WC gives a (100) slab of Co2PtNi in I4/mmm (3.6 Å thick) a net magnetization of 1.30 Bohr magnetons per atom. MACE-MPA-0 (machine-learned potential) gives Mn3V9Si4 in Pm-3m a formation energy per atom of -0.29 eV atom⁻¹. DFT-LDA predicts that the (11-20) surface of Zn2STe in R3m (6.1 Å film) has a theoretical Eg of 1.78 eV. In experiments on bulk ZnS0.5Te0.5 (alloy), the band gap is 2.36 eV. r2SCAN meta-GGA gives a neutral Sn vacancy (site 1 of 3) in Sn3GeO8 in Pmmm (24-atom cell) a net spin magnetisation per cell of 4 Bohr magnetons and a highest spin magnetic moment among all atomic sites of 0.573 Bohr magnetons. r2SCAN meta-GGA predicts that a (010) film of Bi2InSbTe6 (about 10 Å thick (on the ordered crystal's own axes), with V for the outermost Sb) has a DOS near EF (about ±0.2 eV) of 0.408 states/eV per atom, a spin polarization around the Fermi energy of 7.98 % and a highest spin magnetic moment among all atomic sites of 2.772 Bohr magnetons. r2SCAN meta-GGA gives Rb2Cd2OSe2 in C2/m a hole effective mass (harmonic mean over directions) of 0.670 m0. r²SCAN+D3(BJ) gives a neutral missing C atom (next to 3 Nb and 3 Ti) in Ti3Nb2Al2C3 in R-3m (40 atoms per supercell, pure elements as reference) a formation energy E_f of 2.38 eV. N12 gives a neutral missing As atom (next to 3 Al and 1 Ga) in GaAl5As6 in P2 (24 atoms per supercell, pure elements as reference) (remark: doubtful: it includes the strain energy of another functional's geometry) a formation energy E_f of 3.96 eV. PET-OMat-S (machine-learned potential) predicts that Nb6Zn2Mg3In in I4mm has a polycrystalline shear modulus in the Voigt-Reuss-Hill approximation of 36.46 GPa, a Young's modulus (Voigt–Reuss–Hill average) of 98.54 GPa, an ω_max(Γ) of the simulation cell of 322.8 cm-1, an energy of mixing ΔE_mix (reference states: Nb3ZnIn2 and Nb3ZnMg2, both in space group P4/mmm) of -34.05 meV atom⁻¹ and a polycrystalline Poisson's ratio ν (Hill average) of 0.351. r2SCAN meta-GGA gives LuBiO3 in Pnma a cell volume per atom of 14.4 Å^3/atom. TPSS predicts that BaAs3 in C2/m has a theoretical Eg of 0.44 eV. DFT (PBEsol) gives a neutral missing Pd atom (site 3 of 4) in ScCr2Pd9 in P4/mmm (supercell size: 48 atoms) (remark: not the ground state; doubtful) a net spin magnetisation per cell of 20.94 Bohr magnetons. DFT (PBEsol) gives Zr substituting for Ti (site 2 of 2) in Al4Ti3C6 in R-3m (on 1 of 12 sublattice sites) a DOS near EF (about ±0.4 eV) of 0.174 states/eV per atom. r2SCAN meta-GGA predicts that a neutral In antisite on the Pd site (14-fold site) in CaPd4In2Sn in R-3m (32 atoms per supercell, pure elements as reference) (remark: doubtful) has a formation energy E_f of 1.86 eV. EV93 gives the (11-20) surface of Mg2Zn3Se2Te3 in R3m (8.5 Å film) an ionization energy of 5.18 eV. optB88-vdW predicts that a (101) slab of Ta3Mo4 in I4/mmm (9.5 Å thick) has a DOS near EF (about ±0.2 eV) of 1.089 states/eV per atom. MS1 gives a (11-20) slab of Sr2CoCuP2 in P-6m2 (7.8 Å thick) an ionization energy of 2.97 eV. r²SCAN+rVV10 gives the (11-20) surface of Mg2NiO3 in P-3m1 (8.9 Å film) a surface energy of 2.59 J m-2. mBEEF predicts that Se substituting for W in beta-tungsten diphosphide (on 1 of 12 sublattice sites) (remark: doubtful: it includes the strain energy of another functional's geometry) has a substitutional energy of 4.15 eV. SevenNet-l3i5 (machine-learned potential) predicts that MgCd3Cu6Ga2 in P3m1 has a cell volume per atom of 15.2 Å^3/atom. DFT (PBEsol) predicts that Ag substituting for Cu in ZrRhCuSi2 in I-4m2 (on 1 of 5 sublattice sites) has a DOS near EF (about ±0.4 eV) of 0.477 states/eV per atom. HSE06 hybrid DFT gives a neutral Zr-on-Nb antisite in Zr3NbAl2C2 in P3m1 (32-atom cell) a DOS near EF (about ±0.4 eV) of 0.290 states/eV per atom. r2SCAN meta-GGA predicts that a neutral I antisite on the S site (site 1 of 2) in ZrS2I2 in C2/m (supercell size: 30 atoms) has a net spin magnetisation per cell of 1 Bohr magnetons and a highest spin magnetic moment among all atomic sites of 0.469 Bohr magnetons. WC gives Zr2VFe3 in P63/mmc (remark: doubtful) a net magnetization of 0.55 Bohr magnetons per atom.